Ir_{i} in Ti3SiC2 in P6_3/mmc was studied in r2SCAN, where its Bader charge of Ir equals -2.20 e, its magnetic moment of Ir equals 0 μB, its relaxation volume equals 13.4 Å³, its shortest Ir-Si distance equals 2.30 Å and its shortest Ir-Ti distance equals 2.54 Å. A surface Ir atom (bonded to O and 9 Ir, and to C of the adsorbate; 1.0 Å below the adsorbate-free surface's top heavy atom) beside the adsorbed product of the step Ru(EtCp)2 → Ru(EtCp)* + EtCp* on Ir(111) surface with a 1/4 ML (2×2) oxygen overlayer in fcc hollow sites (areal coverage of 0.98 per square nanometer) was studied in r2SCAN on r2SCAN+rVV10 geometries (remark: the product may have lower forms), where its Bader charge of Ir (ground state) equals 0.29 e and its Bader charge of Ir (with the core hole, counting its charge) equals 0.12 e.